magnesium selenide (MgSe) (#136), +1.12% shear, axes [001] and [110]
functional: DFT-PBEsol
calculated lowest direct bandgap: 2.505 eV
measured: unstrained MgSe (zinc blende, F-43m): band gap = 4.05 eV (300 K)

ordered Hg0.5Cd0.5Se (#8), at a pressure of 4 GPa
functional: PBE0-1/3
calculated electronic band gap: 1.8 eV

I2 Se2 Zr1 (#12)
functional: MACE-MPA-0+D3(BJ) (machine-learned potential)
remark: without LO-TO splitting
highest phonon wavenumber at q = 0 (without LO–TO splitting): 283 cm-1

TiMoIr3Co3 (P-4m2)
functional: DFT-PBEsol
lowest Γ-point phonon frequency excluding acoustic modes (imaginary reported as negative): 117.2 cm-1
ρ_ph(300 K) in the ab plane: 13.02 μΩ cm
phonon-limited electrical resistivity ρ_c at 300 K: 19.99 μΩ cm
EPC constant λ: 0.214
electron mean free path λ (300 K): 9.354 nm

ordered BeS0.5Se0.5 (#115), at a pressure of 3 GPa
functional: DFT-r2SCAN
length of lattice vector a: 3.513 angstrom
c: 4.964 angstrom
volumetric mass density: 3.498 g/cm^3
mean nearest-neighbour (NN) spacing: 2.132 angstrom
shortest Be–neighbor distance in the first coordination shell: 2.112 angstrom
longest Be–X distance (X = first-shell neighbor): 2.191 angstrom

Cd2 S4 Se1 Zn3 (#160)
functional: DFT-PBEsol
B_0: 67 GPa

yttrium scandium aluminum oxide (Y2ScAlO6) (#12)
functional: DFT-PBEsol
electron effective mass: 0.92 m₀

Mg2Sc6N (Fm-3m)
functional: MACE-MPA-0 (machine-learned potential)
atomic volume: 21 Å^3/atom

Ti3Te4 (R-3m)
functional: r2SCAN+rVV10
total magnetic moment per atom: 0.6 μ_B/atom

Cu2 K1 Rb1 Te4 Zr1 (#3)
functional: DFT-PBEsol
atomic volume: 30 Å^3/atom

Al3 As1 P1 Sb1 (#156)
functional: PET-MAD-S 1.6 (machine-learned potential)
Hill shear modulus: 36.02 GPa
Hill-averaged Young's modulus: 91.10 GPa
C11: 114.7 GPa
C12: 39.98 GPa
C13: 34.03 GPa
C33: 135.1 GPa

BaCdPb intermetallic (#194)
functional: DFT (LDA)
remark: doubtful: it includes the strain energy of another functional's geometry
ΔH_f: -0.5 eV per atom

zirconium titanium telluride (ZrTi2Te6) (#162)
functional: LDA (VWN)
density of states within about 0.2 eV of the Fermi energy: 0.508 states/eV per atom

ordered Ge0.25Si0.75O2 (#10)
functional: DD-PBE0
calculated electronic band gap: 7.1 eV

lithium silver indium sulfide (LiAgIn2S4) (#82)
functional: PET-MAD-S 1.6 (machine-learned potential)
Hill shear modulus: 15.21 GPa
Hill-averaged Young's modulus: 41.10 GPa
C11: 56.40 GPa
C12: 38.22 GPa
C13: 41.69 GPa
C33: 59.21 GPa

Hf3 S2 Se3 Te1 (#156)
functional: optB88-vdW
remark: doubtful: it includes the strain energy of another functional's geometry
ΔH_f: -1.4 eV per atom